Computed values

r²SCAN+rVV10 run on unsupported monoclinic θ-Al2O3(-201) film (C2/m, 6 cation layers), 2×1 slab with H2O adsorbed on both sides, 2 per 41 Å² on each, indexed to a 11.8 × 2.9 × 5.6 Å cell (remark: not checked against measurements) finished: energy relative to bulk corundum (α phase, R-3c) and isolated H2O at 0 K = 83.8 meV per cation, ΔE_bulk of the parent phase relative to α (corundum, R-3c) = 76.9 meV per cation
r²SCAN + T-matrix and Boltzmann transport run on indium gallium zinc oxide [R3m, #160], vanadium at the Zn position, ordered approximant, net defect charge +3 e, 1×10²⁶ defects/m³, e-ph scattering omitted (remark: this method missed its lab check on dopants that give free carriers; the defect's scattering is probably a little low; the real, disordered material conducts heat much less well) finished: mean defect-induced phonon scattering rate at 0.5 THz = 0.077 ns⁻¹, mean defect-induced phonon scattering rate at 1 THz = 1.9 ns⁻¹
r²SCAN+rVV10 run on glassy ZrF4, reaction ZrI3* + F* + HI(g) → ZrI4* + HF(g) at a top Zr atom (originally bonded to 6 F), cell area 1.39 nm² (remark: not checked against measurements; one site of one small amorphous model) finished: reaction energy of ligand uptake = 0.95 eV
DFT-HSE06 run on zincblende indium phosphide, In-on-P antisite, charge 0, spin 1, about C3v symmetry, nucleus: P with 4 In at 2.56 to 2.57 Å, 4.19 Å from the atom with the most spin, mean of 6 alike (remark: the isotropic part lacks core polarization) finished: A_iso(³¹P) = 39.7 MHz, ³¹P anisotropic hyperfine coupling constant b (A∥ = a + 2b) = 11.8 MHz
r²SCAN with a full core hole run on amorphous InGaZnO_x (In/Ga/Zn molar ratio 1/2/1), O atom (neighbours Ga at 1.85 Å (which has 4 O), Ga at 1.90 Å (5 O), Ga at 2.05 Å (5 O)), defect-free, melt-quenched sample 8, broadened by 1 eV, energy scale aligned to the experimental peak of ZnO (remark: not checked against measurements; a learned potential made the glass) finished: O K-edge absorption cross section at the 1st of 3 peaks = 1.08 Mb, O K-edge absorption cross section at the 2nd of 3 peaks = 0.71 Mb, photoabsorption cross-section σ at the 3rd of 3 O K-edge peaks = 0.44 Mb
HSE06 ΔSCF on r²SCAN+rVV10 geometries run on 2×1-reconstructed Si(100) slab with both atoms of every dimer singly F-terminated, F atom (in CF2; bonded to C; one of 2 alike) of reacted CF2 (inserted into a surface Si-Si bond), 0.85 nm⁻² coverage (remark: other products may be lower) finished: F 1s BE (vs. E_vac of the adsorbate-free surface, one-point calibration to experiment) = 692.14 eV
a mean-field microkinetic model on rev-vdW-DF2 (worse than guessing on published processes) run on Ni(Me-AMD)2/Al(CH3)3 thermal ALD process for NiAl on Al-terminated NiAl(100), doses: 10 Pa for 2 s then 100 Pa for 10 s, with 5 s purges, Me-amd: N,N'-dimethylacetamidinate (remark: this model missed its lab check; growth from the precursor alone may be false; the precursor already loosens a ligand as it lands; the model has no sink for the precursor's carbon, so any that stays limits growth; no growth of NiAl, with solid C favoured; that may be false, as this functional puts deposition too far uphill) finished: net growth per cycle of aluminum at a deposition temperature of 100 °C = 0.00 atoms/nm², net growth per cycle of nickel at a deposition temperature of 100 °C = 0.00 atoms/nm², net growth per cycle of aluminum at a deposition temperature of 200 °C = 0.030 atoms/nm², net growth per cycle of nickel at a deposition temperature of 200 °C = 0.00 atoms/nm²
DFT-HSE06 run on C on O's site with added H near the interface of amorphous SiO2 on amorphous InGaZnO4, 2.2 Å into the amorphous InGaZnO4 from interface 2 (remark: one site in one model; one charge is only metastable; the glass itself may hold the carrier; includes a wider rearrangement of the stack; this method missed its lab check) finished: +1/0 trap level above the valence band edge of amorphous InGaZnO4 = 3.24 eV